Simulation summary

| compound | space group | system | method | remark | result | experimental value |
|---|---|---|---|---|---|---|
| RhMnS4 | P21/c | - | SCAN | - | theoretical band gap 0.00 eV | - |
| NbWTi2O8 | P2/m | -2% biaxial strain in the (010) plane | PET-OMAD-S (machine-learned potential) | - | energy relative to the unstrained cell 10.47 meV/atom; mean in-plane stress, positive in tension -7.907 GPa | - |
| chalcopyrite CdSiAs<sub>2</sub> | - | +3% biaxial strain in the (001) plane | GGA-PBE | - | volume 25.3 Å³ per atom | - |
| KYTi<sub>2</sub>O<sub>6</sub> | #123 | at 6 GPa | GGA-PBE | - | theoretical smallest direct gap 2.075 eV | - |
| CrMoO6 | P21/m | -0.75% biaxial strain in the (001) plane | rev-vdW-DF2 | - | lattice constant a 4.011 Å; lattice constant b 3.548 Å; lattice constant c 13.80 Å; density 4.124 g/cm³; mean distance to the nearest neighbour 1.709 Å; shortest distance from Mo to its first shell of neighbours 1.685 Å | - |
| MoCo | R-3m | -0.75% biaxial strain in the (0001) plane | EAM (force field) | - | volume 13.9 Å³ per atom | - |
| K2TaNbO6 | P4mm | - | GGA-PBEsol | doubtful | hole mass (harmonic mean over directions) 1.457 m_e | - |
| Sr<sub>6</sub>GaAs<sub>5</sub> | #193 | - | PET-OMAD-S (machine-learned potential) | - | bulk modulus 30 GPa | - |
| Fe<sub>4</sub>O<sub>3</sub>F<sub>5</sub> | #38 | -0.75% uniaxial strain along [010] | GGA-PBE | - | volume 11.4 Å³ per atom | - |
| CoNi4Cu5 | P-6m2 | - | GGA-PBE | - | density of states within about 0.2 eV of the Fermi level 0.885 states/eV per atom; spin polarisation near the Fermi level -23.53 %; largest spin moment on one atom 1.666 μB | - |
| hexagonal Na<sub>3</sub>Sb | - | -0.75% biaxial strain in the (0001) plane | GGA-PBEsol | - | strain normal to the (0001) plane 0.151 % | - |
| wurtzite ZnO | P63mc | - | GGA-PBE | - | theoretical smallest direct gap 0.816 eV | band gap 3.4 eV (wurtzite, 300 K) |
| SiGe | #166 | +1.5% biaxial strain in the (0001) plane | MACE-MPA-0 (machine-learned potential) | - | energy relative to the unstrained cell 5.312 meV/atom; mean in-plane stress, positive in tension 2.545 GPa | - |
| SnPbGe<sub>2</sub> | #160 | +1% uniaxial strain along [0001] | GGA-PBEsol | - | theoretical band gap 0.00 eV | - |
| Mg<sub>4</sub>CuO<sub>5</sub> | #139 | +2% biaxial strain in the (001) plane, other dimensions held | GGA-PBEsol | - | density of states within about 0.2 eV of the Fermi level 0.320 states/eV per atom; energy relative to the unstrained cell 7.960 meV/atom; mean in-plane stress, positive in tension 6.890 GPa | - |
| SnO | #36 | - | GLLB-SC | - | hole mass (harmonic mean over directions) 0.937 m_e | - |
| TaNbNi<sub>6</sub> | #25 | +1.5% biaxial strain in the (100) plane | SevenNet-l3i5 (machine-learned potential) | - | volume 12.5 Å³ per atom | - |
| NiFePBr | - | sheet, +1.6% uniaxial strain in its plane, at right angles to a shortest lattice vector | GGA-PBEsol | - | transverse strain in the plane -0.344 % | - |
| β-Mn2V2O7 | C2/m | +3% uniaxial strain along [100] | GGA-PBE | - | mean electron mass 1.39 electron masses | - |
| RhCuAl<sub>4</sub> | #65 | at 15 GPa | GGA-PBE | - | density of states within about 0.2 eV of the Fermi level 0.382 states/eV per atom | - |
| SiIn | #119 | - | GGA-PBEsol | - | volume 20.6 Å³ per atom | - |
| In<sub>2</sub>AlN<sub>3</sub> | #119 | - | LDA (VWN) | - | theoretical band gap 0.50 eV | - |
| double perovskite Cs<sub>2</sub>AgInF<sub>6</sub> | - | - | r²SCAN | - | lattice constant a 9.057 Å; density 5.387 g/cm³; mean distance to the nearest neighbour 2.349 Å; shortest distance from Ag to its first shell of neighbours 2.437 Å; longest distance from Ag to its first shell of neighbours 2.437 Å | - |
| IrPt<sub>2</sub>CuAl<sub>2</sub> | #115 | - | GGA-PBEsol | - | lattice constant a 4.337 Å; lattice constant c 5.304 Å; density 11.65 g/cm³; mean distance to the nearest neighbour 2.511 Å | - |